{"compound": "methylated amorphous SiO2 (a model of SiOCH), with 2.8 Si-CH3 and 1.4 OH per nm²", "system": "(tert-butyl)phosphine adsorbed, 1.45 nm² cell", "method": "r²SCAN+rVV10", "remark": "one patch of a glass that a learned potential made; the slab may have a lower form", "change in the cell's dipole moment on adsorption (positive if its positive end points outward) [e Å]": 0.14, "zero-point correction to the adsorption energy [eV]": 0.04, "harmonic entropy of adsorption (250 °C, 1 bar) [J/(mol K)]": -162}
{"compound": "Pd", "space_group": "No. 225", "system": "H_i at the pure edge dislocation, b = (1/2)⟨110⟩,, Burgers vector 1/2⟨110⟩, line along ⟨112⟩, glide plane (111), one defect per 9.5 Å of line", "method": "RPBE on PBEsol geometries", "remark": "the same calculation in r2SCAN missed its lab check", "binding energy to the dislocation (positive if they attract) [eV]": 0.14}
{"compound": "the gas-phase reaction Hacac → CH3C(OH)CHCO + CH3", "system": "Hacac: acetylacetone (enol)", "method": "a collision-limit estimate on PBE0-D3(BJ) with Lindemann falloff", "remark": "not checked against measurements", "log10 of an upper bound on the rate constant in s⁻¹ (300 °C, in 100 Pa of N2)": -15.3}
{"compound": "MoO2(NH)* → MoO(NH)* + O* on the Mo/N-terminated β-Mo2N(001) surface", "method": "harmonic transition-state theory on RPBE//rev-vdW-DF2", "remark": "the saddle has no imaginary mode on a rigid slab", "log10 of the forward rate constant in s⁻¹ (200 °C)": 3.0, "log10 of the forward rate constant in s⁻¹ (300 °C)": 4.8, "log10 of the forward rate constant in s⁻¹ (400 °C)": 6.0, "log10 of the backward rate constant in s⁻¹ (300 °C, per site at unit coverages)": 7.3}
{"compound": "gaseous Ru(allyl)Br(CO)", "system": "name: (allyl)bromo(carbonyl)ruthenium", "method": "ωB97M-V//ωB97X-D3(BJ)", "Ru 4d share of the extra electron's orbital in the relaxed anion [%]": 78, "Br 4p share of the extra electron's orbital in the relaxed anion [%]": 8, "C 2p share of the extra electron's orbital in the relaxed anion [%]": 7, "root-mean-square radius of the extra electron's orbital in the relaxed anion [Å]": 1.5}
{"compound": "ZrO2:Ce (6.25 cat%) in the monoclinic P21/c phase", "system": "clamped to the polar phase's (001) plane at +3% biaxial strain, in its own lowest orientation, one quasi-random Zr30Ce2O64 cell", "method": "r²SCAN+rVV10", "mean Born effective charge of Ce [e]": 5.49, "mean Born effective charge of Zr [e]": 5.32, "mean Born effective charge of O [e]": -2.66}
{"compound": "the gas-phase dissociative ionization e⁻ + IrBr(CO)2 → IrBr(CO)⁺ + CO + 2 e⁻", "method": "ωB97M-V//ωB97X-D3(BJ)", "remark": "not checked against measurements", "thermochemical threshold energy at 0 K [eV]": 11.28}
{"compound": "gas-phase reaction Sn(iPr)(NMe2)3 → SnH(iPr)(NMe2)2 + MeN=CH2", "method": "transition-state theory on CCSD(T)//PBE0-D3(BJ)", "remark": "not checked against measurements", "log10 of the high-pressure rate constant in s⁻¹ (200 °C)": -13.5, "log10 of the high-pressure rate constant in s⁻¹ (300 °C)": -8.8, "log10 of the high-pressure rate constant in s⁻¹ (400 °C)": -5.5}